{"formula": "sigma-3 asymmetric tilt grain boundary (110)/(114) with tilt axis [11̄0] in fcc Cu", "xc": "r2SCAN + Landauer transport", "remark": "this method missed its lab check", "AR [fΩ m²]": 0.0971, "R̄ (incident from (110) grain) [%]": 11.6, "R̄ (incident from (114) grain) [%]": 8.50, "Landauer conductance per unit area [×10¹⁵ S/m²]": 1.037}
{"formula": "the aqueous reaction HF + H3FO6Si4 (SMILES F[Si]12O[SiH]3O[SiH](O[SiH](O3)O1)O2) → H4F2O6Si4 (SMILES O[SiH]1O[SiH]2O[SiH](O1)O[Si](F)(F)O2)", "case": "undissociated molecules at 1 mol/L in pure water, no explicit solvent", "xc": "ωB97M-V/C-PCM//B3LYP-D4", "remark": "checked against only a few measurements", "reaction free energy at 25 °C [kJ mol⁻¹]": -78.8}
{"formula": "4H-SiC (P63mc) with a substitutional Bi concentration of 3.0×10²¹/cm³ (6.25% of C lattice sites)", "case": "charge-neutral periodic doping, hexagonal site bonded to 4 silicon atoms, cell fixed to the undoped r2SCAN lattice, dopant site symmetry 3m, no spin-orbit interaction", "xc": "LAK on r2SCAN geometries", "remark": "not checked against measurements; another form is close in energy, and other methods may prefer it; the valence band edge is ill-defined", "computed mean energy of the minority-spin Bi p level in the gap (above the valence band edge) [eV]": 0.63, "computed bottom of the minority-spin Bi p level in the gap (above the valence band edge) [eV]": 0.070, "computed top of the minority-spin Bi p level in the gap (above the valence band edge) [eV]": 1.23, "filling of the minority-spin Bi p level in the gap [%]": 100, "share on Bi of the minority-spin Bi p level in the gap [%]": 36}
{"formula": "diamond-cubic Ge", "case": "substitutional N impurity paired with an O interstitial defect, using measured cell parameters, net charge -1", "xc": "DFT-r2SCAN", "Bader charge of one Ge atom 3.5 Å from the defect center [e]": -0.02, "Bader charge of one Ge atom 3.7 Å from the defect center [e]": -0.01, "Bader charge of one Ge atom 3.9 Å from the defect center [e]": 0.00, "Bader charge of one Ge atom 4.1 Å from the defect center [e]": -0.01, "Bader charge of one Ge atom 4.3 Å from the defect center [e]": -0.02, "Bader charge of one Ge atom 4.4 Å from the defect center [e]": -0.01}
{"formula": "amorphous oxide with a metal composition of In:Ga:Zn = 1:4:1", "case": "O vacancy (charge +1; the missing O was bonded to 3 Ga; nearest metals Ga at 1.8 Å, Ga at 2.0 Å, Ga at 2.2 Å, Ga at 3.1 Å and Zn at 3.1 Å)", "xc": "HSE06 on r2SCAN geometries", "remark": "not checked against measurements; a learned potential made the glass; it may ionize in a larger cell; this form is never the stable one in HSE06", "overall ESR hyperfine broadening from In, Ga and H nuclei (standard deviation σ) [mT]": 98.7, "overall ESR hyperfine broadening from In, Ga and H nuclei (standard deviation σ, single dominant nucleus excluded) [mT]": 22.9, "fractional spin participation ratio in a supercell of approximately 170 atoms": 0.036}
{"formula": "exchange reaction Ge(OH)₃(OGeF₂(OH)) + H₃PO₄ → P(O)(OH)₂(OGeF₂(OH)) + Ge(OH)₄ in aqueous medium", "case": "un-ionized molecules at 1 M in pure water, without explicit solvation", "xc": "PBE0-D3(BJ)/SMD//B3LYP-D4", "remark": "checked against only a few measurements", "reaction free energy at 25 °C [kJ mol⁻¹]": 14.6}
{"formula": "gas-phase dissociation Hmmp → (CH3)2COH + CH2OMe", "case": "parent molecule: 1-methoxy-2-methyl-2-propanol", "xc": "PBE0-D3(BJ)//ωB97X-D3(BJ)", "remark": "not checked against measurements", "BDE(0 K) [eV]": 3.30}
{"formula": "diamond cubic Si", "sg": "Fd-3m", "case": "Sn on Si's site next to Zn on Si's site, charge -1, spin 1/2, about C3v symmetry", "xc": "PBEsol on HSE06 geometries", "net spin magnetization summed over all Si sites [electrons]": 0.65, "net spin magnetization summed over all Sn sites [electrons]": 0.23, "net spin magnetization summed over all Zn sites [electrons]": 0.12}
{"formula": "In-Ga-O in the amorphous phase (In:Ga at. ratio 1:2)", "case": "In atom (bonded to 6 O; 2.96 Å from the defect) at interstitial H (charge -1; as H on metal; nearest metals Ga at 1.5 Å, In at 3.0 Å, In at 3.0 Å, Ga at 3.1 Å and Ga at 3.2 Å)", "xc": "DFT-r2SCAN", "remark": "such values missed their lab check, which had only other elements; a learned potential made the glass; usually not the lowest form at this charge", "¹¹⁵In quadrupole coupling C_Q (eQV_zz/h) [MHz]": 203, "asymmetry η_Q of the quadrupole coupling tensor": 0.74}
{"formula": "V_O near the interface of an amorphous Al₂O₃ layer on bixbyite In₂O₃(001)", "case": "1.9 Å into the amorphous Al2O3 from interface 1, total charge +2, reaction: H in the O vacancy + H on a nearby anion → the vacancy + H2", "xc": "DFT-r2SCAN", "remark": "one path at one site in one model; only H's modes are counted; not checked against measurements", "ZPE correction to the forward barrier (H) [eV]": -0.138, "ZPE(TS) − ZPE(initial state), D isotope [eV]": -0.098, "ZPE correction to the reverse activation energy (H) [eV]": -0.052, "zero-point contribution to the barrier of the back reaction with deuterium [eV]": -0.037, "zero-point vibrational energy (ZPVE) correction to the energy of reaction, with H [eV]": -0.086, "ΔZPE of reaction for D [eV]": -0.061}
{"formula": "β-Ga₂O₃", "sg": "#12", "case": "Ga-site Zn, charge +1, spin 1, on the Ga site with 4 O at a mean 1.84 Å, about Cs symmetry, nucleus: Ga with 4 O at 1.82 to 1.87 Å, 3.23 Å from the atom with the most spin", "xc": "DFT-HSE06", "remark": "the isotropic part lacks core polarization", "gallium-69 hyperfine parameter along the principal axis of weakest coupling [MHz]": -28.9, "⁶⁹Ga A-tensor eigenvalue of intermediate magnitude [MHz]": -30.1, "largest-magnitude principal value of the ⁶⁹Ga hyperfine tensor [MHz]": -30.3}
{"formula": "gas-phase reaction WOF4(SMe2) → WOF4 + Me2S", "xc": "ωB97M(2)//PBE0-D3(BJ)", "remark": "this method missed its lab check", "bond dissociation energy at 298 K (as an enthalpy) [kJ mol⁻¹]": 82.8}
{"formula": "Ir", "sg": "Fm-3m", "case": "Cu-C pair (Cu on Ir's site and interstitial C), 108-site supercell, 3.36 Å apart, sharing 3 host neighbours, C beside 6 Ir", "xc": "DFT-r2SCAN", "remark": "not checked against measurements", "E_bind (> 0 attractive, < 0 repulsive) [eV]": 0.246}
{"formula": "clean Ru(0001) surface", "case": "reaction [C4H7O]* + HfCp(NMe2)3 → NMe2* + [C4H7O]Hf(C5H5)(NMe2)2* (HfCp(NMe2)3 = (cyclopentadienyl)tris(dimethylamido)hafnium) at a full inhibitor layer of butanal (bound by butanal → C4H7O* + ½ H2; 3.8 per nm²), 1.57 nm² supercell, gas pressure 10 Pa", "xc": "transition-state theory on rev-vdW-DF2//r2SCAN+rVV10", "remark": "not checked against measurements; an unconfirmed saddle; with estimated vibrations", "log10 of the first-order rate constant for reaction of the adsorbed species, in s⁻¹, at 250 °C": -17.1}
{"formula": "am-SiO₂ with 4.1 F per nm² of surface", "case": "ligand transfer F* + AlCl(CH3)2 → Cl* + AlF(CH3)2, which hands Cl to a top Si atom (originally bonded to 3 O and 1 F), surface unit cell of 1.45 nm²", "xc": "ωB97M-V//r2SCAN+rVV10 with a CCSD(T) cluster correction", "remark": "not checked against measurements; one patch of a glass that a learned potential made", "adsorption energy of the unreacted molecule (negative = exothermic) [eV]": -0.78, "ΔE_rxn (separated reactants → separated products) [eV]": 0.36}
{"formula": "amorphous organosilica (SiCOH) with a quarter of its siloxane linkages replaced by Si-CH₂-Si (represented by Si₃₂C₁₆O₄₈H₃₂)", "case": "one NH3 molecule, lowest-energy site in one cell, centered 2.08 Å from the nearest atom of the pristine glass, shortest H–H contact 2.28 Å", "xc": "rev-vdW-DF2 on r2SCAN+rVV10 geometries", "remark": "not checked against measurements; the glass is a bond-switching model", "energy of solution from the gas phase (negative if energetically favourable) [eV]": -0.41}